Compound  System  Functional  Remark  NQCC C_Q for ¹⁷O [MHz]
a-InGaZnO₄ at a low density of 5.24 g/cm³  O atom (bonded to 2 In and 2 Zn; 3.68 Å from the defect) at an O vacancy holding one H (charge +1; as H on metal; the missing O was bonded to 1 In, 1 Ga and 1 Zn; nearest metals Ga at 1.5 Å, Zn at 2.4 Å, In at 3.3 Å, Zn at 3.4 Å and Zn at 3.4 Å)  HSE06 on r2SCAN geometries  such values missed their lab check; a learned potential made the glass  2.59